Calculated properties

At the N12 level, ordered KCuSe0.25S0.75 (Imm2, #44) (-1.2% biaxial strain in the (010) plane) shows a V/N of 21.5 A^3/atom. According to r2SCAN, MgHg2Se3 (Cmc21) has a V/N of 28.4 A^3/atom. According to MACE-MPA-0 (machine-learned potential), the Cd-Au-Ag compound Cd5AuAg2 (Immm, #71) (remark: doubtful: it relaxed to a cell whose proportions differ from the given one's by over 8%) has a V/N of 19.9 A^3/atom. According to PET-MAD-S 1.6 (machine-learned potential), lithium barium zirconium sulfide (Li2Ba2ZrS5) (C2/m, #12) (-0.5% biaxial strain in the (001) plane) has a V/N of 23.4 A^3/atom.